Fe2W3O12 in Pc, #7; r²SCAN+U; largest atom-resolved magnetic moment: 3.68 μB; μ_0M: 0.00 T; energy gain of the FM state over the most stable alternative spin configuration: -173 meV per magnetic atom
Mn2AlC in P6_3/mmc, #194; r2SCAN meta-GGA; mean atomic volume: 11.3 Å3/atom
Au3TaSe4 in P-43m, #215; HSE06 hybrid DFT; calculated band gap: 1.29 eV
HfZrSnO5 in Cmc2_1, #36; r²SCAN+rVV10; ρ: 6.41 g cm⁻³; formation energy with respect to competing phases: 250 meV/atom; cohesive energy: 6.79 eV atom⁻¹
Hf2TeO6 in P-1, #2; r²SCAN+rVV10; mean atomic volume: 12.3 Å3/atom
Bi2SnTe5 in R-3m, #166; r²SCAN+rVV10; mean atomic volume: 33.7 Å3/atom
Cr4CH3 in Pm-3m, #221, double counting: fixed, bands: pbesol, kelvin: 600; PBEsol+DMFT at 600 K with a fixed double counting, paramagnetic; band gap of the paramagnetic state from DMFT: 0.0 eV; mass enhancement m*/m from DFT+DMFT: 1.84; linear specific-heat coefficient γ (DMFT, per f.u.): 26.8 mJ/(mol K²); maximum single-axis long-lived local moment of the paramagnetic phase from DMFT: 1.23 μB; maximum instantaneous local moment along a single axis (DMFT): 2.49 μB
VGaSi2 in C2, #5; r2SCAN meta-GGA; ΔE_f: -0.30 eV atom⁻¹